DFT results

Calculations on BaPtTe in P-6m2 with r2SCAN+rVV10 (remark: metallic, and in good metals electrons carry most of the heat) yield a B/G ratio of 2.20, a longitudinal sound velocity vL of 3.47 km s⁻¹, a transverse wave speed cT of 1.84 km s⁻¹, a Debye sound velocity vD of 2.06 km s⁻¹, a ΘD of 200 K and a lower limit of lattice thermal conductivity of 0.42 W/(m K).
Calculations on La2Ir3Ge5 in Ibam with r2SCAN (remark: metallic, and in good metals electrons carry most of the heat) yield a B/G ratio of 2.16, a longitudinal sound velocity vL of 4.62 km s⁻¹, a transverse wave speed cT of 2.47 km s⁻¹, a Debye sound velocity vD of 2.76 km s⁻¹, a ΘD of 308 K and a lower limit of lattice thermal conductivity of 0.75 W/(m K).
With r2SCAN, we obtain for Cr4Al11 in P-1 (remark: metallic, and in good metals electrons carry most of the heat) a B/G ratio of 1.32, a longitudinal sound velocity vL of 7.26 km s⁻¹, a transverse wave speed cT of 4.46 km s⁻¹, a Debye sound velocity vD of 4.92 km s⁻¹, a ΘD of 596 K and a lower limit of lattice thermal conductivity of 1.5 W/(m K).
With r2SCAN+U, we obtain for UVO5 in Pbcm a B/G ratio of 2.37, a longitudinal sound velocity vL of 6.20 km s⁻¹, a transverse wave speed cT of 3.22 km s⁻¹, a Debye sound velocity vD of 3.60 km s⁻¹, a ΘD of 454 K and a lower limit of lattice thermal conductivity of 1.3 W/(m K).
With r2SCAN, we obtain for ScPd5Al2 in I4/mmm (remark: metallic, and in good metals electrons carry most of the heat) a B/G ratio of 2.23, a longitudinal sound velocity vL of 5.44 km s⁻¹, a transverse wave speed cT of 2.88 km s⁻¹, a Debye sound velocity vD of 3.22 km s⁻¹, a ΘD of 389 K and a lower limit of lattice thermal conductivity of 1.0 W/(m K).
With r2SCAN, we obtain for La3NiGa5 in P-62m (remark: metallic, and in good metals electrons carry most of the heat) a B/G ratio of 2.18, a longitudinal sound velocity vL of 3.95 km s⁻¹, a transverse wave speed cT of 2.11 km s⁻¹, a Debye sound velocity vD of 2.35 km s⁻¹, a ΘD of 249 K and a lower limit of lattice thermal conductivity of 0.58 W/(m K).
Calculations on Sr3Au4In4 in Immm with r2SCAN (remark: metallic, and in good metals electrons carry most of the heat) yield a B/G ratio of 2.63, a longitudinal sound velocity vL of 3.19 km s⁻¹, a transverse wave speed cT of 1.60 km s⁻¹, a Debye sound velocity vD of 1.80 km s⁻¹, a ΘD of 182 K and a lower limit of lattice thermal conductivity of 0.41 W/(m K).
With r2SCAN, we obtain for Ti5VC3 in Cmmm (remark: metallic, and in good metals electrons carry most of the heat) a B/G ratio of 1.68, a longitudinal sound velocity vL of 8.71 km s⁻¹, a transverse wave speed cT of 5.02 km s⁻¹, a Debye sound velocity vD of 5.57 km s⁻¹, a ΘD of 710 K and a lower limit of lattice thermal conductivity of 1.9 W/(m K).
Calculations on LaY4S5 in Immm with r2SCAN (remark: metallic, and in good metals electrons carry most of the heat) yield a B/G ratio of 2.09, a longitudinal sound velocity vL of 5.64 km s⁻¹, a transverse wave speed cT of 3.05 km s⁻¹, a Debye sound velocity vD of 3.40 km s⁻¹, a ΘD of 362 K and a lower limit of lattice thermal conductivity of 0.83 W/(m K).
Calculations on Ti2Rh2Sn in P4/mbm with r2SCAN (remark: metallic, and in good metals electrons carry most of the heat) yield a B/G ratio of 2.79, a longitudinal sound velocity vL of 5.44 km s⁻¹, a transverse wave speed cT of 2.68 km s⁻¹, a Debye sound velocity vD of 3.00 km s⁻¹, a ΘD of 353 K and a lower limit of lattice thermal conductivity of 0.93 W/(m K).
With r2SCAN+rVV10, we obtain for Ag4TiTe4 in I-42m a B/G ratio of 3.67, a longitudinal sound velocity vL of 3.12 km s⁻¹, a transverse wave speed cT of 1.39 km s⁻¹, a Debye sound velocity vD of 1.57 km s⁻¹, a ΘD of 153 K and a lower limit of lattice thermal conductivity of 0.35 W/(m K).
Calculations on NbPdB in Cmcm with r2SCAN (remark: metallic, and in good metals electrons carry most of the heat) yield a B/G ratio of 2.06, a longitudinal sound velocity vL of 6.53 km s⁻¹, a transverse wave speed cT of 3.55 km s⁻¹, a Debye sound velocity vD of 3.96 km s⁻¹, a ΘD of 508 K and a lower limit of lattice thermal conductivity of 1.4 W/(m K).
With r2SCAN, we obtain for Mg5WRh6 in Immm (remark: metallic, and in good metals electrons carry most of the heat) a B/G ratio of 1.88, a longitudinal sound velocity vL of 5.35 km s⁻¹, a transverse wave speed cT of 2.98 km s⁻¹, a Debye sound velocity vD of 3.32 km s⁻¹, a ΘD of 403 K and a lower limit of lattice thermal conductivity of 1.0 W/(m K).
With r2SCAN, we obtain for YRu2Zn2B in P4/mmm (remark: metallic, and in good metals electrons carry most of the heat) a B/G ratio of 2.17, a longitudinal sound velocity vL of 5.64 km s⁻¹, a transverse wave speed cT of 3.01 km s⁻¹, a Debye sound velocity vD of 3.37 km s⁻¹, a ΘD of 403 K and a lower limit of lattice thermal conductivity of 1.0 W/(m K).
With r2SCAN, we obtain for ZrTa2 in P6_3/mmc (remark: metallic, and in good metals electrons carry most of the heat) a B/G ratio of 5.47, a longitudinal sound velocity vL of 3.97 km s⁻¹, a transverse wave speed cT of 1.52 km s⁻¹, a Debye sound velocity vD of 1.72 km s⁻¹, a ΘD of 189 K and a lower limit of lattice thermal conductivity of 0.53 W/(m K).
Calculations on Y2Mn3RuSi4 in P-4m2 with r2SCAN (remark: metallic, and in good metals electrons carry most of the heat) yield a B/G ratio of 1.44, a longitudinal sound velocity vL of 6.34 km s⁻¹, a transverse wave speed cT of 3.81 km s⁻¹, a Debye sound velocity vD of 4.22 km s⁻¹, a ΘD of 492 K and a lower limit of lattice thermal conductivity of 1.2 W/(m K).
Calculations on Ti2BiAs in P6_3/mmc with r2SCAN (remark: metallic, and in good metals electrons carry most of the heat) yield a B/G ratio of 1.70, a longitudinal sound velocity vL of 4.86 km s⁻¹, a transverse wave speed cT of 2.79 km s⁻¹, a Debye sound velocity vD of 3.10 km s⁻¹, a ΘD of 341 K and a lower limit of lattice thermal conductivity of 0.79 W/(m K).
With r2SCAN, we obtain for AgCrSnSe2S2 in Imm2 a B/G ratio of 2.61, a longitudinal sound velocity vL of 4.46 km s⁻¹, a transverse wave speed cT of 2.25 km s⁻¹, a Debye sound velocity vD of 2.52 km s⁻¹, a ΘD of 267 K and a lower limit of lattice thermal conductivity of 0.63 W/(m K).
With r2SCAN, we obtain for Co3InSnS2 in R-3m a B/G ratio of 1.68, a longitudinal sound velocity vL of 5.29 km s⁻¹, a transverse wave speed cT of 3.05 km s⁻¹, a Debye sound velocity vD of 3.38 km s⁻¹, a ΘD of 405 K and a lower limit of lattice thermal conductivity of 1.0 W/(m K).
Calculations on C8H13N3O5 in P2_1 with r2SCAN+rVV10 yield a B/G ratio of 1.68, a longitudinal sound velocity vL of 3.69 km s⁻¹, a transverse wave speed cT of 2.12 km s⁻¹, a Debye sound velocity vD of 2.36 km s⁻¹, a ΘD of 345 K and a lower limit of lattice thermal conductivity of 1.1 W/(m K).
With r2SCAN, we obtain for Y3Zn2Al4 in C2/m (remark: metallic, and in good metals electrons carry most of the heat) a B/G ratio of 1.24, a longitudinal sound velocity vL of 5.97 km s⁻¹, a transverse wave speed cT of 3.72 km s⁻¹, a Debye sound velocity vD of 4.10 km s⁻¹, a ΘD of 444 K and a lower limit of lattice thermal conductivity of 0.99 W/(m K).
With r2SCAN, we obtain for La2RuAgC in P4/mmm (remark: metallic, and in good metals electrons carry most of the heat) a B/G ratio of 2.52, a longitudinal sound velocity vL of 4.45 km s⁻¹, a transverse wave speed cT of 2.27 km s⁻¹, a Debye sound velocity vD of 2.54 km s⁻¹, a ΘD of 268 K and a lower limit of lattice thermal conductivity of 0.63 W/(m K).
With r2SCAN+U, we obtain for FePtSbO6 in P-31c a B/G ratio of 2.04, a longitudinal sound velocity vL of 6.35 km s⁻¹, a transverse wave speed cT of 3.46 km s⁻¹, a Debye sound velocity vD of 3.86 km s⁻¹, a ΘD of 516 K and a lower limit of lattice thermal conductivity of 1.5 W/(m K).
With r2SCAN+rVV10, we obtain for MnPt3Se8 in R-3m a B/G ratio of 1.95, a longitudinal sound velocity vL of 2.92 km s⁻¹, a transverse wave speed cT of 1.61 km s⁻¹, a Debye sound velocity vD of 1.80 km s⁻¹, a ΘD of 189 K and a lower limit of lattice thermal conductivity of 0.43 W/(m K).